Calculated properties

- (100) germanium with a 2×1 dimer reconstruction and every dimer atom singly H-terminated, etch step (*Ge)2(*GeH)GeF + HF(g) + H2O(g) → (*Ge)2GeF2 + *GeH2 + H2O(g) (HF breaking the Ge-Ge dimer bond, with H2O as the proton's relay), computational cell spanning 1.28 nm² in the surface plane: HSE06-D3(BJ)//r2SCAN+rVV10 with a ωB97M-V cluster correction (remark: not checked against measurements) combined adsorption energy E_ads of both molecules in the pre-reaction complex (negative if favourable) -0.94 eV
- Si0.5Ge0.5(100), with OH on each dimer's Si and H on its Ge, on alternate sides of the row, etch step (*Ge)2(*GeH)Si(OH) + HF(g) + HF(g) → (*Ge)2SiF(OH) + *GeH2 + HF(g) (HF breaking the Si-Ge dimer bond, with a second HF as the proton's relay), at the Si that starts bonded to O at 1.66, Ge at 2.39, Ge at 2.39 and Ge at 2.46 Å, whose 2.46 Å bond breaks, 1.22 nm² cell: rev-vdW-DF2//r2SCAN+rVV10 (remark: not checked against measurements; one random arrangement of the alloy) combined adsorption energy E_ads of both molecules in the pre-reaction complex (negative if favourable) -1.34 eV, reaction energy from separated reactants to separated products -1.23 eV, E(separated products) − E(separated reactants) at the best site found -1.31 eV, final-state energy relative to the separated reactants (products still adsorbed) -1.67 eV, desorption energy of the gas-phase product 0.44 eV
- SiO2(101) (α-cristobalite) with a surface hydroxyl density of 4.9 nm⁻² in the form of single silanols, etch step (*O)3SiF + HF(g) + HF(g) → (*O)2SiF2 + *OH + HF(g) (HF breaking the Si-O back bond, with a second HF as the proton's relay), simulation cell with a 1.63 nm² cross-section parallel to the surface: r2SCAN+rVV10 (remark: not checked against measurements) combined adsorption energy of the two reactant molecules before reaction (negative = exothermic) -1.31 eV, reaction energy from the separated reactants to the separated products 0.05 eV, best-site net reaction energy including product desorption, relative to the separated reactants -0.47 eV, E(adsorbed products) − E(separated reactants) -0.37 eV
- β-Si3N4(0001) surface with 6.0 NH2 groups and 6.0 NH groups per nm², etch step (*N)2(*NH)Si(OH) + H2O(g) + NH3(g) → (*N)(*NH)Si(OH)2 + *NH + NH3(g) (H2O breaking the Si-N back bond (to *N), with NH3 as the proton's relay), computational cell spanning 1.50 nm² in the surface plane: HSE06-D3(BJ)//r2SCAN+rVV10 (remark: not checked against measurements) combined adsorption energy E_ads of both molecules in the pre-reaction complex (negative if favourable) -0.93 eV, reaction energy from separated reactants to separated products 1.00 eV, E(separated products) − E(separated reactants) at the best site found 0.20 eV, final-state energy relative to the separated reactants (products still adsorbed) 0.69 eV